DFT results

gas-phase reaction PbEt2 → PbHEt + C2H4
functional: PBE0-D3(BJ)
magnitude of the transition state's imaginary frequency: 760 cm-1
C-H distance in the transition state (breaking bond): 1.771 Å
Pb-C distance in the transition state (breaking bond): 2.513 Å
Pb-H distance in the transition state (forming bond): 1.918 Å

gas-phase reaction CoCp(CO)2 + H2O → Co(OH)(CO)2 + CpH
functional: PBE0-D3(BJ)
magnitude of the transition state's imaginary frequency: 804 cm-1
O-H distance in the transition state (breaking bond): 1.369 Å
Co-C distance in the transition state (breaking bond): 3.149 Å
C-H distance in the transition state (forming bond): 1.258 Å
Co-O distance in the transition state (forming bond): 1.857 Å

gas-phase reaction Al(CH3CH(CH2)CH3)2(CH2CHCH2) → Al(CH3CH(CH2)CH3)(CH2CHCH2)(CH3) + CH3CHCH2
functional: PBE0-D3(BJ)
remark: a bond opens before this saddle, over an unknown barrier
magnitude of the transition state's imaginary frequency: 454 cm-1
C-C distance in the transition state (breaking bond): 2.12 Å
Al-C distance in the transition state (breaking bond): 2.011 Å
Al-C distance in the transition state (forming bond): 2.146 Å

gas-phase reaction SiMe4 + H2O → SiMe3(OH) + CH4
functional: PBE0-D3(BJ)
magnitude of the transition state's imaginary frequency: 1250 cm-1
O-H distance in the transition state (breaking bond): 1.225 Å
Si-C distance in the transition state (breaking bond): 2.266 Å
C-H distance in the transition state (forming bond): 1.357 Å
Si-O distance in the transition state (forming bond): 1.964 Å

the gas-phase reaction MgCp2 + HF → MgCpF + CpH
functional: PBE0-D3(BJ)
magnitude of the transition state's imaginary frequency: 773 cm-1
F-H distance in the transition state (breaking bond): 1.186 Å
Mg-C distance in the transition state (breaking bond): 3.146 Å
C-H distance in the transition state (forming bond): 1.388 Å
Mg-F distance in the transition state (forming bond): 1.909 Å

gas-phase reaction Mo(CH2CHCH2)4 → Mo(CH2CHCH2)2 + CH2CHCH2CH2CHCH2
functional: PBE0-D3(BJ)
magnitude of the transition state's imaginary frequency: 338 cm-1
shortest Mo-C distance in the transition state (breaking bond): 2.421 Å
longest Mo-C distance in the transition state (breaking bond): 2.465 Å
C-C distance in the transition state (forming bond): 1.956 Å

gas-phase reaction Hf(NEt2)4 → Hf(NHEt)(NEt2)3 + C2H4
functional: PBE0-D3(BJ)
magnitude of the transition state's imaginary frequency: 1010 cm-1
C-H distance in the transition state (breaking bond): 1.701 Å
N-C distance in the transition state (breaking bond): 1.530 Å
N-H distance in the transition state (forming bond): 1.158 Å

gas-phase reaction Te(NEtMe)2 + H2O → Te(NEtMe)(OH) + HNEtMe
functional: PBE0-D3(BJ)
magnitude of the transition state's imaginary frequency: 540 cm-1
O-H distance in the transition state (breaking bond): 1.362 Å
Te-N distance in the transition state (breaking bond): 2.184 Å
N-H distance in the transition state (forming bond): 1.154 Å
Te-O distance in the transition state (forming bond): 2.408 Å

the gas-phase reaction SiF3(O2CH) → SiHF3 + CO2
functional: PBE0-D3(BJ)
magnitude of the transition state's imaginary frequency: 509 cm-1
C-H distance in the transition state (breaking bond): 1.469 Å
Si-O distance in the transition state (breaking bond): 1.923 Å
Si-H distance in the transition state (forming bond): 1.625 Å

gas-phase reaction AlEt2Cl + H2O → AlEtCl(OH) + C2H6
functional: PBE0-D3(BJ)
magnitude of the transition state's imaginary frequency: 1220 cm-1
O-H distance in the transition state (breaking bond): 1.180 Å
Al-C distance in the transition state (breaking bond): 2.112 Å
C-H distance in the transition state (forming bond): 1.502 Å
Al-O distance in the transition state (forming bond): 1.874 Å

gas-phase reaction WCl6 + H2 → WHCl5 + HCl
functional: PBE0-D3(BJ)
magnitude of the transition state's imaginary frequency: 92 cm-1
H-H distance in the transition state (breaking bond): 0.879 Å
W-Cl distance in the transition state (breaking bond): 2.572 Å
Cl-H distance in the transition state (forming bond): 1.753 Å
W-H distance in the transition state (forming bond): 1.859 Å

the gas-phase reaction Si(NiPr2)(OMe)3 → Si(NHiPr)(OMe)3 + propene
functional: PBE0-D3(BJ)
magnitude of the transition state's imaginary frequency: 876 cm-1
C-H distance in the transition state (breaking bond): 1.734 Å
N-C distance in the transition state (breaking bond): 1.639 Å
N-H distance in the transition state (forming bond): 1.122 Å